DFT results

At the rev-vdW-DF2 level, As₂CaMg₄P₂Sr (Cm) shows a formation energy of -1.00 eV/atom.
At the rev-vdW-DF2 level, BaBr₆Na₂Sn (R3) (remark: doubtful: it includes the strain energy of another functional's geometry) shows a formation energy of -1.74 eV/atom.
According to LAK, BBaO₃ (P1) (remark: doubtful: it includes the strain energy of another functional's geometry) has a formation energy of -2.62 eV/atom.
According to GAM, chalcopyrite zinc tin phosphide has a formation energy of -0.08 eV/atom. Experiment gives ZnSnP2 (I-42d) a formation enthalpy of -86.6 kJ/mol.
At the r²SCAN level, Mg₃S₇Zn₄ (R3m) shows a formation energy of -1.27 eV/atom.
According to PET-OMAD-S (machine-learned potential), As₄CdIn₂Si (I4̄2m) has a formation energy of -0.14 eV/atom.
According to GGA-PBEsol, CsKGaInCl6 (R3) has a formation energy of -1.46 eV/atom.
At the AM05 level, AgMgY₂ (Fm3̄m) shows a formation energy of -0.16 eV/atom.
At the r²SCAN+D3(BJ)+SOC level, N₂NbV (Pmc2₁) shows a formation energy of -1.34 eV/atom.
At the GGA-PBEsol level, Ir₂Na (Fd3̄m) shows a formation energy of 0.40 eV/atom.
According to HSE, CdHg₂MgTe₄ (Pm) has a formation energy of -0.54 eV/atom.
At the GAM level, CaGeMg (P6₃/mmc) (remark: doubtful: it relaxed to a cell whose proportions differ from the given one's by over 8%) shows a formation energy of -0.14 eV/atom.